First-principles data

Task: estimate the PBEsol result for Sn substituting for Sc in LaScTl2Se4 in P2/m (1 in 4).
Answer: energy of substitution 3.5 eV

Q: What does r2SCAN give for the MoTiN(1 1 0) surface in I4₁md (7.4 Å slab)?
A: The D(E) averaged from about 0.2 eV below to about 0.2 eV above EF is 0.777 states/eV per atom.